Computed values

Crystal	Space group	System	Method	Result
In2Al	Fddd, no. 70	-	r2SCAN	unit-cell edge length a 5.692 angstrom; unit-cell edge length b 9.460 angstrom; cell length c 20.82 angstrom; ρ 6.082 g cm⁻³; average nearest-neighbor distance 2.922 angstrom; minimum interatomic distance 2.764 angstrom
famatinite-type Cu3SbSe4	-	Ga_Cu defect (site 2 of 2), 1 out of 12	r2SCAN	unit-cell edge length a 5.702 angstrom; cell length c 11.36 angstrom; mean distance between the dopant and its 4 nearest neighbours 2.453 angstrom; ΔV_atom/V_atom 1.992 %
Ga2Al3	R-3m	Zn substituting for Al (next to 6 Al and 6 Ga), 1 in 21	r2SCAN	unit-cell edge length a 2.892 angstrom; cell length c 33.89 angstrom; mean distance between the dopant and its 12 nearest neighbours 2.846 angstrom; ΔV_atom/V_atom -0.131 %
Ca2LaRuO6	R-3, no. 148	Fe_Ru defect, 1 out of 4	r2SCAN	unit-cell edge length a 5.899 angstrom; cell length c 13.79 angstrom; mean distance between the dopant and its 6 nearest neighbours 1.889 angstrom; ΔV_atom/V_atom -1.456 %